According to r²SCAN, vacancy-mediated K diffusion in trinickel silicide (Ni3Si) (No. 221) (on the Ni sublattice, in a pair with one Ni vacancy) (remark: this method missed its lab check) has a Q at fixed vacancy concentration of 0.51 eV.